DFT results

* monoclinic cesium trichlorostannate: r2SCAN+rVV10 ρ 3.59 g/cm3, energy relative to competing phases -15 meV per atom, cohesive energy of the solid 3.36 eV atom⁻¹; vs experiment: density = 3.45 g/cm³ (monoclinic, single crystal, directly measured density)
* MoMn2P12 in C2/c: r2SCAN ρ 4.42 g/cm3, energy relative to competing phases 11 meV per atom, cohesive energy of the solid 3.87 eV atom⁻¹
* ScOI (scandium oxyiodide) in R-3m: optB86b-vdW ρ 5.13 g/cm3, energy relative to competing phases 78 meV per atom
* Ir2Pt3Al2P in P-42m: r2SCAN ρ 15.00 g/cm3, energy relative to competing phases 227 meV per atom, cohesive energy of the solid 5.81 eV atom⁻¹, electronic DOS g(E_F) 0.45 per eV per atom